Calculations on MgZnPb2Br8 in C2/m (-3% uniaxial strain along [010]) with HSE06+D3(BJ) (remark: without LO-TO splitting) yield a maximum zone-center phonon frequency (no LO-TO splitting) of 244 cm^-1.

With r2SCAN+D4, we obtain for SrZnAl2O5 in C2 (remark: without LO-TO splitting) a maximum zone-center phonon frequency (no LO-TO splitting) of 898 cm^-1.

Calculations on trigonal LuY₂LaO₆ in P3m1, No. 156 (-0.5% biaxial strain parallel to (0001)) with r²SCAN (remark: without LO-TO splitting) yield a maximum zone-center phonon frequency (no LO-TO splitting) of 553 cm^-1.

Calculations on SrTe in Pm-3m (on the lattice of BaTe) with GGA-PBEsol (remark: without LO-TO splitting) yield a maximum zone-center phonon frequency (no LO-TO splitting) of 47 cm^-1.